Simulation summary

compound, symmetry, system, functional, result
cubic ordered GaSb0.75P0.25, P-43m, -4.5% uniaxial strain parallel to [111], DFT-r2SCAN, a 5.912 Å; density 5.436 g/cm^3; mean nearest-neighbour (NN) spacing 2.472 Å; shortest Sb–neighbor distance in the first coordination shell 2.576 Å; longest Sb bond length in the first coordination shell 2.628 Å; average Poisson strain 0.951 %
NaCaCdInBr6, R3, -, DFT-PBEsol, conduction-band effective mass 0.66 m_0